A surface O atom (bonded to H and Ga, and to Hf of the adsorbate; 0.9 Å below the adsorbate-free surface's top heavy atom) beside intact adsorbed Hf(NMe2)4 on amorphous InGaZnO4 with 6.9 OH per nm² (coverage 0.86 per nm²) was studied in r2SCAN on r2SCAN+rVV10 geometries (remark: one small patch, and a learned potential made the glass; the surface is metastable, as it has a lower form), where its O Bader charge (ground state) equals -1.34 e and its O Bader charge (core-hole state, incl. hole charge) equals -0.83 e.
The reaction [C4H12NSi]* + RuCpEt(CO)2 → [C4H12NSi]Ru(C5H5)Et(CO)* + CO (RuCpEt(CO)2 = dicarbonyl(cyclopentadienyl)(ethyl)ruthenium) at a full inhibitor layer of bis(dimethylamino)dimethylsilane (bound by SiMe2(NMe2)2 + H* → SiC4H12N* + C2H7N; 0.7 per nm²) on methylated amorphous SiO2 (a model of SiOCH), with 2.8 Si-CH3 and 1.4 OH per nm² (1.45 nm² cell, gas at 10 Pa) was studied in transition-state theory on r2SCAN+rVV10 (remark: not checked against measurements; from a constrained structure, not a true saddle; one patch of a glass that a learned potential made; the slab may have a lower form; with estimated vibrations), where its log10 of the frequency factor for reaction of the adsorbed molecule in s⁻¹ at 250 °C equals 12.4 and its log10 of the rate constant from the adsorbed state in s⁻¹ at 250 °C equals -11.2.